Simulation summary

HfCl4 [P2/c]
functional: r2SCAN+rVV10
density: 3.97 g/cm³
energy above competing phases: -508 meV/atom
cohesive energy: 4.56 eV/atom
experiment: density = 3.9 g/cm³, cohesive energy = 4.33 eV per atom (heats of formation)

LiPO3 [#144]
functional: r2SCAN+rVV10
density: 2.29 g/cm³
cohesive energy: 5.20 eV/atom
experiment: LiPO3 (monoclinic, P2/c): density = 2.461 g/cm³

CdTeO4 [#13]
functional: r2SCAN+rVV10
density: 6.67 g/cm³
energy above competing phases: -30 meV/atom
cohesive energy: 3.78 eV/atom

LaIr intermetallic [#221]
functional: DFT (PBE)
density: 11.82 g/cm³
cohesive energy: 6.34 eV/atom
states at Fermi level: 0.50 per eV per atom

NaBaSb [P4/nmm]
functional: r2SCAN+rVV10
density: 4.47 g/cm³
cohesive energy: 3.10 eV/atom

LiYPtSn [F-43m]
functional: DFT (PBEsol)
density: 9.26 g/cm³

lanthanum iridium indium silicide La3Ir2In2Si2 [#115]
functional: DFT (PBEsol)
density: 8.76 g/cm³
states at Fermi level: 0.63 per eV per atom

Ba3Si6O12N2 [P-3]
functional: DFT (r2SCAN)
density: 4.18 g/cm³
energy above competing phases: -14 meV/atom
cohesive energy: 6.31 eV/atom